rVV10 predicts that HfSSe (P3m1) has a volume per atom of 24.2 Å³/atom. DFT (r2SCAN) gives ordered Sn₀.₅Si₀.₅O₂ (I-4) (+4.5% biaxial strain in the (001) plane) a volume per atom of 18.8 Å³/atom.